Compound & Space group & System & Functional & Remark & Result \\
\hline
diamond cubic Si & Fd-3m & Sn on Si's site, neutral & r²SCAN + T-matrix and Boltzmann transport & this method missed its lab check & threshold defect concentration (lowering the lattice thermal conductivity at 300 K by 10%) 3.3e+18 cm⁻³; threshold defect concentration (lowering the lattice thermal conductivity at 300 K by 50%) 7.8e+19 cm⁻³ \\
zincblende BP & - & substitutional antimony on the boron site (Sb_B), neutral charge state & PBEsol (partly with r²SCAN force constants) + T-matrix and Boltzmann transport & the same calculation in r2SCAN missed its lab check; rough, as its electronic state depends on the k-points & threshold defect concentration (lowering the lattice thermal conductivity at 300 K by 10%) 1.8e+18 cm⁻³; threshold defect concentration (lowering the lattice thermal conductivity at 300 K by 50%) 2.7e+19 cm⁻³ \\
wurtzite GaN & - & substitutional tantalum on the gallium site (Ta_Ga), direction-averaged, defect charge +2, carrier-phonon scattering not included & r²SCAN + T-matrix and Boltzmann transport & this method missed its lab check on dopants that give free carriers; the defect's scattering is probably a little low & threshold defect concentration (lowering the lattice thermal conductivity at 300 K by 10%) 4.8e+18 cm⁻³; threshold defect concentration (lowering the lattice thermal conductivity at 300 K by 50%) 6.5e+19 cm⁻³ \\
cubic BAs & - & interstitial nitrogen (N_i), defect charge -1, carrier-phonon scattering not included & HSE06 (partly with r²SCAN force constants) + T-matrix and Boltzmann transport & the same calculation in r2SCAN missed its lab check on dopants that give free carriers; from a small supercell, whose images affect the defect strongly; rough, as an atom is too loosely held to be harmonic; rough, as it relaxed to another structure than r2SCAN's; that move may be an artifact of one k-point; rough, as its distortion may be an artifact of one k-point & threshold defect concentration (lowering the lattice thermal conductivity at 300 K by 10%) 7.5e+17 cm⁻³; threshold defect concentration (lowering the lattice thermal conductivity at 300 K by 50%) 8.1e+18 cm⁻³ \\
zincblende Ge0.5Si0.5 & #216 & substitutional antimony on the germanium site (Sb_Ge), modeled as ordered, charge state q = +1, no phonon scattering by electrons or holes & HSE06 (partly with r²SCAN force constants) + T-matrix and Boltzmann transport & the same calculation in r2SCAN missed its lab check on dopants that give free carriers; the real, disordered material conducts heat much less well & threshold defect concentration (lowering the lattice thermal conductivity at 300 K by 10%) 1.1e+19 cm⁻³; threshold defect concentration (lowering the lattice thermal conductivity at 300 K by 50%) 1.7e+20 cm⁻³ \\
2H-AlN & - & substitutional carbon on the aluminum site (C_Al), charge state -1, off-center C, phonon-carrier scattering neglected, directionally averaged & HSE06 (partly with r²SCAN force constants) + T-matrix and Boltzmann transport & the same calculation in r2SCAN missed its lab check on dopants that give free carriers; the defect's scattering is probably a little low & threshold defect concentration (lowering the lattice thermal conductivity at 300 K by 10%) 7.8e+18 cm⁻³; threshold defect concentration (lowering the lattice thermal conductivity at 300 K by 50%) 1.1e+20 cm⁻³ \\
cubic diamond (C) & - & cadmium on a lattice site (Cd_C), +1 charge state with 3 unpaired e⁻, excluding scattering by free carriers & HSE06 (partly with r²SCAN force constants) + T-matrix and Boltzmann transport & the same calculation in r2SCAN missed its lab check on dopants that give free carriers; leaves out scattering by the defect's spin or reorientation; from a small supercell, whose images affect the defect strongly & threshold defect concentration (lowering the lattice thermal conductivity at 300 K by 10%) 1.3e+18 cm⁻³; threshold defect concentration (lowering the lattice thermal conductivity at 300 K by 50%) 1.9e+19 cm⁻³ \\
baddeleyite-type HfO2 & - & substitutional yttrium on the hafnium site (Y_Hf), direction-averaged, defect charge -1, carrier-phonon scattering not included & PBEsol (partly with r²SCAN force constants) + T-matrix and Boltzmann transport & the same calculation in r2SCAN missed its lab check on dopants that give free carriers; the defect's scattering is probably a little low; the host's anharmonic force constants fit less well than usual & threshold defect concentration (lowering the lattice thermal conductivity at 300 K by 10%) 1.8e+20 cm⁻³ \\
ZnInGaO4 & R3m & Sc on Zn's site, ordered model, charge +1, no free-carrier scattering, averaged over directions & PBEsol (partly with r²SCAN force constants) + T-matrix and Boltzmann transport & the same calculation in r2SCAN missed its lab check on dopants that give free carriers; the defect's scattering is probably a little low; the real, disordered material conducts heat much less well & threshold defect concentration (lowering the lattice thermal conductivity at 300 K by 10%) 2.7e+20 cm⁻³ \\
zincblende InP & - & substitutional chlorine on the phosphorus site (Cl_P), defect charge +2, carrier-phonon scattering not included & HSE06 (partly with r²SCAN force constants) + T-matrix and Boltzmann transport & the same calculation in r2SCAN missed its lab check on dopants that give free carriers; the defect's scattering is probably a little low & threshold defect concentration (lowering the lattice thermal conductivity at 300 K by 10%) 8.3e+17 cm⁻³; threshold defect concentration (lowering the lattice thermal conductivity at 300 K by 50%) 1.8e+19 cm⁻³ \\
alpha-Ge & - & antimony on a lattice site (Sb_Ge), defect charge +1, carrier-phonon scattering not included & HSE06 (partly with r²SCAN force constants) + T-matrix and Boltzmann transport & the same calculation in r2SCAN missed its lab check on dopants that give free carriers & threshold defect concentration (lowering the lattice thermal conductivity at 300 K by 10%) 4.4e+19 cm⁻³; threshold defect concentration (lowering the lattice thermal conductivity at 300 K by 50%) 9.2e+20 cm⁻³ \\
zinc-blende AlAs & F-43m & H on As's site, charge +2, H relaxed off the site, no free-carrier scattering & PBEsol (partly with r²SCAN force constants) + T-matrix and Boltzmann transport & the same calculation in r2SCAN missed its lab check on dopants that give free carriers; the defect's scattering is probably a little low & threshold defect concentration (lowering the lattice thermal conductivity at 300 K by 10%) 2.3e+18 cm⁻³; threshold defect concentration (lowering the lattice thermal conductivity at 300 K by 50%) 2.9e+19 cm⁻³ \\